RS-DDH predicts that Ga2Li2S3Te (No. 5) has a computed band gap of 3.76 eV.
GW (G₀W₀@HSE06) predicts that kyanite (Al2O5Si) (No. 2) (-1.5% uniaxial strain along [010]) has a computed band gap of 9.27 eV. When unstrained Al2O5Si (kyanite, P-1) is measured, the band gap is 9.4 eV (300 K, normal-incidence specular reflectance).
DFT (PBEsol) predicts that In2Ga3P4Sb (Cm) has a computed band gap of 0.60 eV.
r²SCANh predicts that AlMg2NbO6 (No. 225) has a computed band gap of 3.23 eV.